Computed values

formula  space group  system  method  remark  log10 of the permeability in atoms/(m s) (100 °C)  log10 of the permeability in atoms/(m s) (400 °C)  log10 of the permeability in atoms/(m s) (800 °C)
tungsten  Pm-3n, no. 223  carbon diffusing interstitially, under 1 bar each of CH4 and H2, as if the solution stayed dilute and no compound formed  RPBE + harmonic transition-state theory on rescaled r2SCAN geometries and vibrations  the same calculation in r2SCAN missed its lab check on diffusivities  -20.5  1.1  11.3